{"formula": "orthorhombic SiC", "sg": "Iba2, no. 45", "xc": "MEAM (force field)", "alloy formation energy referenced to the Ia-3 phases of silicon and carbon [meV/atom]": -115.6}